First-principles data

Stillinger-Weber (force field) gives rhombohedral Zn5SSe2Te2 (R3m) (remark: without LO-TO splitting) a top zone-centre optical mode of 416 cm⁻¹.